DFT results

DFT-r2SCAN run on B33 HfNi (Cmcm) finished: average volume per atom = 16.0 Å³ per atom
DFT-PBE run on 1H-CaAlSi, (20-21) surface finished: specific surface energy = 0.88 J m⁻²